DFT results

* ordered Zr0.5Ti0.5Se2 (I-4m2), +3% uniaxial strain along [100]: GFN1-xTB (tight binding) density of states N(E) averaged over approximately E_F ± 0.2 eV 0.528 states/eV per atom, strain-induced change in total energy 9.499 meV per atom, uniaxial stress (tension positive) 4.125 GPa
* CoAs (P63/mmc): SCAN density of states N(E) averaged over approximately E_F ± 0.2 eV 0.619 states/eV per atom
* Ir3NiSi4 (Pm): DFT-PBEsol density of states N(E) averaged over approximately E_F ± 0.2 eV 0.247 states/eV per atom
* FeB (iron monoboride) (Pnma), no spin: DFT (r2SCAN) density of states N(E) averaged over approximately E_F ± 0.2 eV 0.878 states/eV per atom
* Nb2CAl MAX phase: DFT (r2SCAN) density of states N(E) averaged over approximately E_F ± 0.2 eV 0.368 states/eV per atom
* ordered Pd2Ge0.5Si0.5 (C2/m): DFT-PBE density of states N(E) averaged over approximately E_F ± 0.2 eV 0.340 states/eV per atom
* W3Ta (P2/m), on the lattice of W3Mo: RPBE density of states N(E) averaged over approximately E_F ± 0.2 eV 0.343 states/eV per atom, Fermi velocity averaged over the Fermi surface 7.776 10⁵ m/s
* Hf2Ti2C3N (R-3m): WC density of states N(E) averaged over approximately E_F ± 0.2 eV 0.147 states/eV per atom
* VNbSe4 (P-6m2), -1.6% biaxial strain in the (0001) plane: PBE+D3(BJ) density of states N(E) averaged over approximately E_F ± 0.2 eV 0.597 states/eV per atom, spin polarization P close to the Fermi level -15.50 %, largest local magnetic moment (spin contribution) 0.855 μB, strain-induced change in total energy 6.709 meV per atom, ⟨σ_∥⟩ (tension positive) -3.139 GPa
* cubic perovskite SrNbO3 (Pm-3m), on the lattice of BaNbO3: DFT (r2SCAN) density of states N(E) averaged over approximately E_F ± 0.2 eV 0.258 states/eV per atom, G_VRH 79.72 GPa, Young's modulus E in the Hill approximation 204.2 GPa, elastic constant C11 300.1 GPa, elastic constant C12 82.80 GPa, elastic constant C44 64.68 GPa
* FeNiB2 (Pmn21): optB88-vdW (remark: doubtful) density of states N(E) averaged over approximately E_F ± 0.2 eV 0.343 states/eV per atom
* PdNi3 (P4/mmm): revPBE density of states N(E) averaged over approximately E_F ± 0.2 eV 1.739 states/eV per atom, spin polarization P close to the Fermi level -79.46 %, largest local magnetic moment (spin contribution) 0.758 μB